{"compound": "Cu(100) (clean surface)", "system": "reaction H2 → H* + H*, cell footprint 1.01 nm²", "method": "optB88-vdW//r²SCAN+rVV10", "remark": "r2SCAN+rVV10 missed its lab check on barriers", "activation energy from the adsorbed state [eV]": 0.46, "transition-state energy referenced to the reactants at infinite separation [eV]": 0.54}
{"compound": "Ge(111):Cl", "system": "reaction AsH3(g) + Cl* → AsH2* + HCl(g) (exchange with a surface group; the two bonds swap partners) at a surface Ge atom, cell cross-section 1.25 nm² parallel to the surface", "method": "r²SCAN+rVV10", "remark": "not checked against measurements", "activation barrier relative to the adsorbed state [eV]": 1.49, "apparent barrier referenced to separated reactants [eV]": 1.39, "backward barrier from the adsorbed products [eV]": 1.63, "effective energy barrier including the desorption step (largest climb from any state to any later state) [eV]": 1.49}
{"compound": "α-cristobalite SiO2(101) surface with a single-silanol density of 4.9 nm⁻²", "system": "reaction O-HfCl3* + H → O-HfCl2* + HCl (ligand's removal by a hydrogen atom; following O-H* + HfCl4 → O-HfCl3* + HCl; the grafted Hf is bonded to one O and one OH of the surface), cell cross-section 1.63 nm² parallel to the surface", "method": "RPBE//r²SCAN+rVV10", "remark": "not checked against measurements; a lower path may exist; no saddle was found", "activation barrier relative to the adsorbed state [eV]": 0.64, "effective energy barrier including the desorption step (largest climb from any state to any later state) [eV]": 0.68}
{"compound": "Si(100)(2×1)-H, one H atop each dimer atom", "system": "etch step (*Si)2(*SiH)SiF + HCl(g) → (*Si)(*SiH)SiClF + *SiH (HCl breaking the Si-Si back bond), simulation cell with a 1.18 nm² cross-section parallel to the surface", "method": "RPBE//r²SCAN+rVV10", "remark": "r2SCAN+rVV10 missed its lab check on barriers", "activation barrier relative to the adsorbed state [eV]": 1.57, "energy of the TS referenced to the separated reactants [eV]": 1.67, "reverse activation barrier, Ea,rev [eV]": 1.57, "overall activation barrier (maximum energy increase from any state to a subsequent one) [eV]": 1.67}